First-principles data

* Bi/Sc co-doped BaTiO3 perovskite (1 Bi replacing Ba and 1 Sc replacing Ti per 8 f.u.), one quasi-random cell, stress-free: r²SCAN+rVV10 (remark: not checked against measurements) ΔE vs. 0.875 BaTiO3 (perovskite) + 0.125 BiScO3 (perovskite) 15.0 meV per formula unit